First-principles data

Formula & System & Functional & Remark & 0/-1 trap level above the Si$_{0.25}$Ge$_{0.75}$ valence band edge [eV] \\
\hline
regular Si-Si bond with added H near the interface of SiO$_{2}$ on relaxed Si$_{0.25}$Ge$_{0.75}$(001) & z = 0.7 Å into Si$_{0.25}$Ge$_{0.75}$, with z = 0 at interface 2 & DFT-r2SCAN & one site in one model; a metastable level in HSE06; the passivant doesn't stay bonded at the defect; the defect moves or rebonds away from this site; its rebonding leaves an atom further out short of a bond; the same calculation in HSE06 missed its lab check & 0.18 \\